{"formula": "the reaction N2* → 2 N* on Mo(110) precovered with 10.7 F per nm²", "case": "1.12 nm² cell", "xc": "rev-vdW-DF2", "remark": "this method missed its lab check on clean surfaces' barriers; the layer has a lower arrangement that the search missed; the layer rearranges into a higher form than its reference, and a lower one may exist", "energy of the transition state less that on the clean surface, both relative to the gas [eV]": 0.73}
{"formula": "reaction Ir(EtCp)(cod)* → Ir(cyclo[C(CHCH3)CHCHCHCH])(cod)* + H* on Ir(111) precovered with 0.6 (EtCp) per nm²", "case": "1.61 nm² cell, cod: 1,5-cyclooctadiene", "xc": "optB88-vdW//rev-vdW-DF2", "remark": "the same calculation in rev-vdW-DF2 missed its lab check on clean surfaces' barriers; it binds differently on the clean surface", "energy of the transition state less that on the clean surface, both relative to the gas [eV]": 0.25}